When the AgCuF3(100) surface (Pnma) (t_film = 11.1 Å) is calculated with PBEsol (remark: doubtful: the cells may differ in a second way, such as a distortion that only some of them made, so their differences needn't come from the stated change), the minimum distance between any two atoms is 1.840 Å.
We ran r²SCAN on Pd6Au5Ag (P2/m) and found that its minimum distance between any two atoms is 2.826 Å.
When Nb4Ru5Ni (C2/m) is calculated with r²SCAN, the minimum distance between any two atoms is 2.583 Å.
When TiVO3 (P21/m) is calculated with r²SCAN, the minimum distance between any two atoms is 1.908 Å.
We ran r²SCAN on Ni3Si4 (C2/m) and found that its minimum distance between any two atoms is 2.278 Å.
We ran r²SCAN on SrYO (C2/m) and found that its minimum distance between any two atoms is 2.218 Å.
When TaPt2Se3Te3 (Cm) is calculated with r²SCAN, the minimum distance between any two atoms is 2.453 Å.
We ran r²SCAN on IrNi3B2 (C2/m) and found that its minimum distance between any two atoms is 2.043 Å.
We ran r²SCAN on Ba8AuIn2 (C2/m) and found that its minimum distance between any two atoms is 3.439 Å.
We ran r²SCAN on YHf5N6 (C2/m) and found that its minimum distance between any two atoms is 2.223 Å.
We ran HSE06 on monoclinic sodium metathioantimonite (C2/c) and found that its minimum distance between any two atoms is 2.438 Å.
When In3BiTe (P21/m) is calculated with PBEsol, the minimum distance between any two atoms is 3.004 Å.
We ran r²SCAN on TiAg2Cu3Al4 (Cm) and found that its minimum distance between any two atoms is 2.384 Å.
We ran r²SCAN on LaScNiS3 (P21/m) and found that its minimum distance between any two atoms is 2.249 Å.
We ran HSE06 on Mg2CdSe3 (Cc) and found that its minimum distance between any two atoms is 2.574 Å.
When Ca2CuF8 (C2/m) is calculated with r²SCAN, the minimum distance between any two atoms is 1.751 Å.